{"formula": "CsTaI6", "sg": "C2/c", "xc": "r2SCAN+rVV10", "E_f [eV/atom]": -0.9}
{"formula": "LaAu4ZnAl2", "sg": "R-3m", "xc": "DFT-r2SCAN", "E_f [eV/atom]": -0.6}
{"formula": "Hf6IrSb2", "sg": "P-62m", "xc": "DFT-r2SCAN", "E_f [eV/atom]": -0.7}
{"formula": "Mg5Au4Ge", "sg": "P4/mmm", "xc": "DFT-r2SCAN", "E_f [eV/atom]": -0.5}
{"formula": "BaSrSiO4", "sg": "P212121", "xc": "DFT-r2SCAN", "E_f [eV/atom]": -3.3}
{"formula": "Mn3SiC", "sg": "Cmcm", "xc": "DFT-r2SCAN", "E_f [eV/atom]": -0.2}
{"formula": "Ca2VIr3", "sg": "P6_3/mmc", "xc": "DFT-r2SCAN", "E_f [eV/atom]": -0.5}
{"formula": "In5Al", "sg": "P4/mmm", "xc": "DFT-r2SCAN", "E_f [eV/atom]": 0.1}
{"formula": "LiCSO3F3", "sg": "P21/c", "xc": "r2SCAN+rVV10", "E_f [eV/atom]": -1.8}
{"formula": "Cu5Zn7Ga", "sg": "Imm2", "xc": "DFT-r2SCAN", "E_f [eV/atom]": 0.0}
{"formula": "CaNi2Al2", "sg": "P4/nmm", "xc": "DFT-r2SCAN", "E_f [eV/atom]": -0.4}
{"formula": "SrCaNi2As2", "sg": "P-3m1", "xc": "DFT-r2SCAN", "E_f [eV/atom]": -0.9}
{"formula": "SrZnC", "sg": "C2/m", "xc": "DFT-r2SCAN", "E_f [eV/atom]": -0.2}
{"formula": "Li3Pm2DySe6", "sg": "C2/m", "xc": "DFT-r2SCAN", "E_f [eV/atom]": -1.9}
{"formula": "Mg3ZnPo4", "sg": "P-43m", "xc": "r2SCAN+rVV10", "E_f [eV/atom]": -0.6}
{"formula": "VCo4Ge2", "sg": "R-3m", "xc": "DFT-r2SCAN", "E_f [eV/atom]": 0.0}
{"formula": "La2MnZrS6", "sg": "P2_1/c", "xc": "DFT-r2SCAN", "E_f [eV/atom]": -2.0}
{"formula": "La2Cd3Sn3", "sg": "Pmmm", "xc": "DFT-r2SCAN", "E_f [eV/atom]": -0.5}
{"formula": "Y4NiPd3", "sg": "Pm", "xc": "DFT-r2SCAN", "E_f [eV/atom]": -0.8}
{"formula": "Zn13Al16", "sg": "I-43m", "xc": "DFT-r2SCAN", "E_f [eV/atom]": 0.1}
{"formula": "LiLuP2S6", "sg": "C2/c", "xc": "r2SCAN+rVV10", "E_f [eV/atom]": -1.0}
{"formula": "Rb3Au3As2", "sg": "R-3m", "xc": "r2SCAN+rVV10", "E_f [eV/atom]": -0.5}
{"formula": "MnRh5In4", "sg": "P4/mmm", "xc": "DFT-r2SCAN", "E_f [eV/atom]": -0.5}
{"formula": "YPd2Zn4", "sg": "P4_2/mnm", "xc": "DFT-r2SCAN", "E_f [eV/atom]": -0.6}
{"formula": "Ba2Pd4AuSn3", "sg": "P-4m2", "xc": "DFT-r2SCAN", "E_f [eV/atom]": -0.7}
{"formula": "Na5Cd3F12", "sg": "P-62m", "xc": "DFT-r2SCAN", "E_f [eV/atom]": -2.6}
{"formula": "CoRh14Pt", "sg": "Amm2", "xc": "DFT-r2SCAN", "E_f [eV/atom]": 0.0}
{"formula": "Sn4Sb3Te", "sg": "Cmmm", "xc": "r2SCAN+rVV10", "E_f [eV/atom]": -0.1}
{"formula": "KCd5Cl11", "sg": "C2/m", "xc": "r2SCAN+rVV10", "E_f [eV/atom]": -1.5}
{"formula": "Tl3Mn2SnF9", "sg": "P-3m1", "xc": "r2SCAN+U", "E_f [eV/atom]": -2.4}
{"formula": "Ti4GaAsN2", "sg": "P-6m2", "xc": "DFT-r2SCAN", "E_f [eV/atom]": -1.4}
{"formula": "Sr2Zn3(PO4)2(TeO3)2", "sg": "P21/c", "xc": "DFT-r2SCAN", "E_f [eV/atom]": -2.2}